DFT results

Crystal & Symmetry & System & Method & Remark & Result \\
\hline
monoclinic HfO2 & P2_1/c, monoclinic & carbon at the oxygen position paired with the hydrogen interstitial, on the O site with 3 Hf neighbours at a mean 2.08 Å, net spin 0 μB at charge +1 and 1 μB at charge 0 & r2SCAN & it has rearranged away from the named sites; a lower electronic state was found; one charge is never the lowest (negative U); one vibration describes it poorly; from an extrapolated curve; such values missed their lab check & HR factor, q = 0, starting at the q = +1 geometry 67 \\
low quartz (SiO2) & - & platinum interstitial, net spin 0 μB at charge 0 and 1 μB at charge -1 & HSE06 & one charge is never the lowest (negative U); one vibration describes it poorly; such values missed their lab check & HR factor, q = 0, starting at the q = -1 geometry 120; ħΩ (charge 0, 0/-1 configuration coordinate) 14 meV; ħΩ (charge -1, 0/-1 configuration coordinate) 12 meV; emission FWHM at 0 K for hole capture in charge state -1 0.53 eV \\